{"formula": "rhombohedral BiLa3O6", "sg": "R-3", "case": "bromine on the oxygen site (site 2 of 2), 1 out of 24", "xc": "DFT-r2SCAN", "net μ_spin per cell [μ_B]": 1, "largest single-site spin moment (m_max) [μ_B]": 0.135}
{"formula": "monoclinic HfCrCN", "sg": "Cm", "case": "neutral vacancy on the carbon sublattice, supercell size: 32 atoms", "xc": "DFT-PBEsol", "remark": "doubtful: the moment doesn't fit the electron count, so bands are partly filled on this k-mesh", "net μ_spin per cell [μ_B]": 1.059, "largest single-site spin moment (m_max) [μ_B]": 1.827}
{"formula": "cubic SiC2N4", "sg": "Pn-3m", "case": "lithium on the carbon site, 1 out of 16", "xc": "N12", "net μ_spin per cell [μ_B]": 3, "largest single-site spin moment (m_max) [μ_B]": 0.940}
{"formula": "rhombohedral FeInBi2O6", "sg": "R3", "case": "neutral vacancy on the bismuth sublattice (site 1 of 2), supercell size: 30 atoms", "xc": "DFT-PBEsol", "remark": "doubtful: the moment doesn't fit the electron count, so bands are partly filled on this k-mesh", "net μ_spin per cell [μ_B]": 11.81, "largest single-site spin moment (m_max) [μ_B]": 3.835}
{"formula": "RuAl2", "sg": "I4/mmm", "case": "Pd substituting for Al, 25% Pd", "xc": "DFT-PBEsol", "remark": "doubtful", "net μ_spin per cell [μ_B]": 0.136, "largest single-site spin moment (m_max) [μ_B]": 0.054}
{"formula": "tetragonal FeMnSi4", "sg": "P4/mmm", "case": "lead on the silicon site (next to 4 Mn and 1 Si), 1 out of 36", "xc": "rev-vdW-DF2", "remark": "doubtful", "net μ_spin per cell [μ_B]": 6.016}
{"formula": "MgInBi", "sg": "F-43m", "case": "neutral Mg interstitial, 24-atom cell", "xc": "TASK", "remark": "doubtful: the moment doesn't fit the electron count, so bands are partly filled on this k-mesh", "net μ_spin per cell [μ_B]": 1.453, "largest single-site spin moment (m_max) [μ_B]": 0.047}
{"formula": "ScSe2", "case": "titanium on the scandium site in a sheet, 1 out of 12", "xc": "DFT-PBEsol", "net μ_spin per cell [μ_B]": 1, "largest single-site spin moment (m_max) [μ_B]": 0.273}
{"formula": "BaHgSe2", "sg": "Pmc21", "case": "Cl substituting for Se (site 4 of 4), 1 in 16", "xc": "r²SCAN+D3(BJ)", "remark": "doubtful", "net μ_spin per cell [μ_B]": 0.333, "largest single-site spin moment (m_max) [μ_B]": 0.052}
{"formula": "AlN", "case": "sodium on the aluminum site, 1 out of 24", "xc": "r²SCAN+D3(BJ)-ATM", "net μ_spin per cell [μ_B]": 2, "largest single-site spin moment (m_max) [μ_B]": 0.466}
{"formula": "cubic AuMn3N", "sg": "Pm-3m", "case": "neutral vacancy on the nitrogen sublattice, supercell size: 35 atoms", "xc": "DFT-HSE06", "remark": "not the ground state", "net μ_spin per cell [μ_B]": 81.06, "largest single-site spin moment (m_max) [μ_B]": 3.890}
{"formula": "orthorhombic CuSiO3", "sg": "Pmma", "case": "aluminum on the silicon site, doped with 12.5% aluminum", "xc": "HLE17", "remark": "not the ground state", "net μ_spin per cell [μ_B]": 7.003, "largest single-site spin moment (m_max) [μ_B]": 0.598}